Calculated properties

## Ti6InSb2 (P-62m), (10-10) surface, 18.8 Å film
r²SCAN results
surface energy: 1.68 J/m2